Simulation summary

DFT (r2SCAN) run on TiMoC2 [P63/mmc] finished: mass density = 6.91 g/cm3, signed distance to the hull of all other phases (positive above) = -5 meV/atom, crystal binding energy relative to isolated atoms = 7.01 eV atom⁻¹, N(E_F) = 0.08 per eV per atom
DFT (r2SCAN) run on TiVN2 [R-3m] finished: mass density = 5.68 g/cm3, signed distance to the hull of all other phases (positive above) = 27 meV/atom, crystal binding energy relative to isolated atoms = 6.36 eV atom⁻¹, N(E_F) = 0.12 per eV per atom
r²SCAN+rVV10 run on Th2Zn2Te [R-3m] finished: mass density = 9.34 g/cm3, signed distance to the hull of all other phases (positive above) = -47 meV/atom, crystal binding energy relative to isolated atoms = 4.46 eV atom⁻¹, N(E_F) = 0.45 per eV per atom
r²SCAN+rVV10 run on scheelite HfGeO4 finished: mass density = 8.50 g/cm3, signed distance to the hull of all other phases (positive above) = -21 meV/atom, crystal binding energy relative to isolated atoms = 6.59 eV atom⁻¹
DFT (r2SCAN) run on NbP [I41md] finished: mass density = 6.44 g/cm3, signed distance to the hull of all other phases (positive above) = -166 meV/atom, crystal binding energy relative to isolated atoms = 6.02 eV atom⁻¹, N(E_F) = 0.05 per eV per atom [measured: density 6.5 g/cm³ (tetragonal, 298 K)]
DFT (r2SCAN) run on TbNbRu2 [Fm-3m] finished: mass density = 10.85 g/cm3, signed distance to the hull of all other phases (positive above) = 68 meV/atom, N(E_F) = 0.19 per eV per atom
r²SCAN+U run on Sr2NiMoO6 [I4/m] finished: mass density = 5.80 g/cm3, signed distance to the hull of all other phases (positive above) = -21 meV/atom
DFT (r2SCAN) run on PtSnO4 [I41md] finished: mass density = 9.10 g/cm3, signed distance to the hull of all other phases (positive above) = 18 meV/atom, crystal binding energy relative to isolated atoms = 4.61 eV atom⁻¹
DFT (r2SCAN) run on Y3Te3S [I4132] finished: mass density = 5.40 g/cm3, signed distance to the hull of all other phases (positive above) = 59 meV/atom, crystal binding energy relative to isolated atoms = 4.97 eV atom⁻¹, N(E_F) = 0.40 per eV per atom
DFT (r2SCAN) run on Dy2ZrS5 [Pnma] finished: mass density = 5.90 g/cm3, signed distance to the hull of all other phases (positive above) = -10 meV/atom
DFT (r2SCAN) run on ScHfN [P3m1] finished: mass density = 8.36 g/cm3, signed distance to the hull of all other phases (positive above) = 109 meV/atom, crystal binding energy relative to isolated atoms = 6.42 eV atom⁻¹, N(E_F) = 0.46 per eV per atom
DFT (r2SCAN) run on Mg2ZnTe3 [Cc] finished: mass density = 4.30 g/cm3, signed distance to the hull of all other phases (positive above) = 13 meV/atom, crystal binding energy relative to isolated atoms = 2.83 eV atom⁻¹
r²SCAN+rVV10 run on ZnAlPSe [Pmn21] finished: mass density = 3.94 g/cm3, signed distance to the hull of all other phases (positive above) = 5 meV/atom, crystal binding energy relative to isolated atoms = 3.69 eV atom⁻¹
r²SCAN+rVV10 run on Ba2BiSb2 [Immm] finished: mass density = 6.60 g/cm3, signed distance to the hull of all other phases (positive above) = -4 meV/atom, crystal binding energy relative to isolated atoms = 3.54 eV atom⁻¹, N(E_F) = 0.43 per eV per atom
DFT (PBEsol) run on AcPd2Ge2 [I4/mmm] finished: mass density = 9.76 g/cm3, N(E_F) = 0.55 per eV per atom
r²SCAN+rVV10 run on Y2AlTe [Cmcm] finished: mass density = 5.11 g/cm3, signed distance to the hull of all other phases (positive above) = -18 meV/atom, crystal binding energy relative to isolated atoms = 4.81 eV atom⁻¹, N(E_F) = 0.60 per eV per atom
DFT (r2SCAN) run on Zr4N3 [C2/m] finished: mass density = 6.96 g/cm3, signed distance to the hull of all other phases (positive above) = 1 meV/atom, crystal binding energy relative to isolated atoms = 7.00 eV atom⁻¹, N(E_F) = 0.36 per eV per atom
r²SCAN+U run on Li5Fe7O12 [C2] finished: mass density = 4.70 g/cm3, signed distance to the hull of all other phases (positive above) = 22 meV/atom
DFT (r2SCAN) run on Mg3Ag3Zn8 [Pm-3m], no spin finished: mass density = 6.04 g/cm3, crystal binding energy relative to isolated atoms = 1.78 eV atom⁻¹, N(E_F) = 0.249 per eV per atom
r²SCAN+rVV10 run on Sr2AuSb [Fm-3m] finished: mass density = 6.82 g/cm3, signed distance to the hull of all other phases (positive above) = 16 meV/atom, crystal binding energy relative to isolated atoms = 3.68 eV atom⁻¹
DFT (PBEsol) run on Sc2Mo [I4/mmm] finished: mass density = 5.12 g/cm3, signed distance to the hull of all other phases (positive above) = 164 meV/atom, N(E_F) = 1.36 per eV per atom
r²SCAN+rVV10 run on Ga4Se3S [P63mc] finished: mass density = 4.78 g/cm3, signed distance to the hull of all other phases (positive above) = 8 meV/atom, crystal binding energy relative to isolated atoms = 3.61 eV atom⁻¹
DFT (r2SCAN) run on ZnInGeAs3 [C222] finished: mass density = 5.41 g/cm3, signed distance to the hull of all other phases (positive above) = 35 meV/atom, crystal binding energy relative to isolated atoms = 2.97 eV atom⁻¹, N(E_F) = 0.00 per eV per atom
DFT (r2SCAN) run on Li5SbO5 [C2/c] finished: mass density = 3.69 g/cm3, crystal binding energy relative to isolated atoms = 4.28 eV atom⁻¹